Task: estimate the HSE06 result for Ag7Zn(P2O7)4 in C2.
Answer: theoretical band gap 2.0 eV

Q: What does G0W0 with spin-orbit coupling give for Hg2CdSeS2 in Cmc21?
A: The theoretical band gap is 0.6 eV.